Ca2MgO3 (space group P-3m1, No. 164), Ga atom occupying a Mg lattice site (Ga_{Mg}), 1 in 4 by MACE-MPA-0 (machine-learned potential) → energy of substitution 3.2 eV
OsTlO3 (space group R-3), (11-20) surface, 5.4 Å film by HISS → calculated smallest valence-to-conduction band gap at the same k-point 0.687 eV